First-principles data

Ba8NaO24Sb7 (I-4m2, No. 119); r2SCAN+rVV10; density: 6.68 g/cm³; cohesive energy: 5.01 eV/atom
Hg2PI (I-42d); DFT-PBEsol; volume: 31.6 Å³ per atom
K4Tl4Al6Si6O24ClF (P23), temperature: 300; Boltzmann equation in the hybrid HSE06; mean lattice thermal conductivity at 300 K by the Boltzmann equation in HSE06: 1.38 W/(m K); lattice thermal conductivity in its worst direction at 300 K by the Boltzmann equation in HSE06: 1.38 W/(m K); ratio of the best direction's lattice thermal conductivity to the worst's at 300 K by the Boltzmann equation in HSE06: 1.00; mean width of the phonons, as a share of their frequency, in HSE06 at 300 K: 5.9 %; share of the lattice thermal conductivity that is tunnelling between modes in HSE06 at 300 K: 45 %
Li2Pd2H3 (P4/mmm); DFT-r2SCAN; shear modulus: 43 GPa; Young's modulus: 111 GPa
BIrNa3 (P4/nmm, No. 129); the RPA on formation and cohesion (on r2SCAN's orbitals); formation energy by the RPA: -0.09 eV per atom; cohesive energy by the RPA: 3.26 eV per atom
BeSiY (P63/mmc, No. 194); DFT-r2SCAN; bulk modulus: 98 GPa
Mg8Ni5O14 (P-1, No. 2); r2SCAN+U; largest atomic moment: 1.68 μB; magnetisation: 0.00 T; lead of parallel spins over the best other order: -15 meV per magnetic atom
skutterudite CoFe3LaSb12 (R-3, No. 148), temperature: 300; DFT-r2SCAN; lattice thermal conductivity in its best direction at 300 K by the Boltzmann equation in r2SCAN: 3.88 W/(m K); mean lattice thermal conductivity with one isotope of each element at 300 K by the Boltzmann equation in r2SCAN: 3.78 W/(m K); share of the heat-carrying phonons' scattering that is by four-phonon collisions at 300 K by the Boltzmann equation in r2SCAN: 9.0 %; free path beyond which half of the heat is carried at 300 K by the Boltzmann equation in r2SCAN: 42.7 nm; lattice thermal conductivity along a at 300 K by the Boltzmann equation in r2SCAN: 3.70 W/(m K); lattice thermal conductivity along b at 300 K by the Boltzmann equation in r2SCAN: 3.70 W/(m K) [expt.: CoFe3LaSb12 (Im-3): thermal conductivity 1.6 W/(m K) (300 K)]